Computed values

## AgCd2IO6 (R3)
derived from a switching path (energies and Berry phases in r2SCAN) results
ideal switching-to-depolarizing field ratio Esw/E_dep (E_dep = P/ε_0): 4.25 %
depth of the polar energy minimum normalized to the polarization switching barrier: 48 %